Q: What does r²SCAN give for the (11-20) surface of YNiCuZn (R3m) (6.2 Å film)?
A: The mean distance to the closest neighbouring atom is 2.482 Å, the slab thickness d between the centres of the outermost atoms is 4.140 Å and the minimum interatomic distance is 2.346 Å.

Q: What does r²SCAN give for the (100) surface of Pb₂CdS₃ (lead cadmium sulfide) (Imm2) (4.2 Å film)?
A: The mean distance to the closest neighbouring atom is 2.637 Å, the slab thickness d between the centres of the outermost atoms is 3.247 Å and the minimum interatomic distance is 2.539 Å.

Task: estimate the r²SCAN result for the (100) surface of Sr-Mg-In compound SrMgIn₃ (I-4m2) (9.3 Å film).
Answer: mean distance to the closest neighbouring atom 3.006 Å, slab thickness d between the centres of the outermost atoms 7.798 Å and minimum interatomic distance 2.839 Å

Q: What does r²SCAN give for the (110) surface of Nb-Ni-Sn compound NbNiSn (F-43m) (10.5 Å film)?
A: The mean distance to the closest neighbouring atom is 2.526 Å, the slab thickness d between the centres of the outermost atoms is 8.953 Å and the minimum interatomic distance is 2.409 Å.

Task: estimate the r2SCAN+D3(BJ) result for a two-dimensional (2D) nanosheet of Bi₂Sb₄Se₄Te₅ (Cm) (1 layer).
Answer: mean distance to the closest neighbouring atom 2.889 Å, distance between the outermost atomic planes 7.549 Å, unit-cell edge length a 4.194 Å and unit cell dimension b 21.76 Å

Task: estimate the GGA-PBEsol result for a film, in (100) orientation, of W-Co-Ni compound WCo₂Ni (about 9 Å thick ({110} on the underlying tetragonal axes), with Pt for the outermost Co).
Answer: mean distance to the closest neighbouring atom 2.492 Å, distance between the outermost atomic planes 7.579 Å and nearest-neighbour separation between a substitutional atom and the host film 2.510 Å

Q: What does HSE give for the (10-10) surface of BaPdO3 (P63mc) (9.8 Å film)?
A: The mean distance to the closest neighbouring atom is 2.131 Å, the slab thickness d between the centres of the outermost atoms is 7.989 Å and the minimum interatomic distance is 1.980 Å.

Q: What does r²SCAN give for the (110) surface of Sc-Pd-Ag compound ScPdAg (I4mm) (9.7 Å film)?
A: The mean distance to the closest neighbouring atom is 2.720 Å, the slab thickness d between the centres of the outermost atoms is 7.272 Å and the minimum interatomic distance is 2.641 Å.

Q: What does GGA-PBEsol give for a (10-10) film of Mg5Cu (about 9 Å thick ({11-20} on the underlying hexagonal axes), with Zn for the outermost Mg)?
A: The mean distance to the closest neighbouring atom is 2.603 Å, the distance between the outermost atomic planes is 6.983 Å and the nearest-neighbour separation between a substitutional atom and the host film is 2.478 Å.

Q: What does r²SCAN give for the (100) surface of CaRh2GaGe (I4mm) (8.3 Å film)?
A: The mean distance to the closest neighbouring atom is 2.550 Å, the slab thickness d between the centres of the outermost atoms is 6.582 Å and the minimum interatomic distance is 2.377 Å.

Task: estimate the r²SCAN result for the (110) surface of NbN (niobium nitride) (I4₁md) (5.1 Å film).
Answer: mean distance to the closest neighbouring atom 2.115 Å, slab thickness d between the centres of the outermost atoms 4.017 Å and minimum interatomic distance 2.091 Å

Task: estimate the r²SCAN result for the (001) surface of HfZr2 (Cmcm) (7.6 Å film).
Answer: mean distance to the closest neighbouring atom 3.073 Å, slab thickness d between the centres of the outermost atoms 4.947 Å and minimum interatomic distance 3.062 Å